{"compound": "1T-hafnium disulfide", "system": "hafnium-site gold (Au_Hf)", "method": "r2SCAN+rVV10", "remark": "the spin is unsure", "unpaired electrons (charge +1)": 0.0, "unpaired electrons (charge 0)": 1, "unpaired electrons (charge -1)": 0.0, "local moment on the Au atom (charge 0, in its PAW sphere) [μB]": 0.21}
{"compound": "ordered Mg₀.₁₂₅Zn₀.₈₇₅Se", "space_group": "F4̄3m, No. 216", "system": "interstitial arsenic (Asᵢ), an ordered alloy", "method": "r2SCAN", "remark": "the spin is unsure; a lower state may be missing; the guest may have taken a host atom's site", "unpaired electrons (charge +3)": 0.0}
{"compound": "zircon (ZrSiO₄)", "system": "zirconium-site cerium (Ce_Zr)", "method": "r2SCAN", "unpaired electrons (charge 0)": 0.0, "unpaired electrons (charge -1)": 1, "local moment on the Ce atom (charge -1, in its PAW sphere) [μB]": 0.92}
{"compound": "GaAl3P4", "space_group": "P-43m", "system": "K on Al's site, an ordered alloy", "method": "r2SCAN", "remark": "the spin is unsure", "unpaired electrons (charge 0)": 2, "unpaired electrons (charge -1)": 1, "unpaired electrons (charge -2)": 0.0, "local moment on the K atom (charge 0, in its PAW sphere) [μB]": 0.09}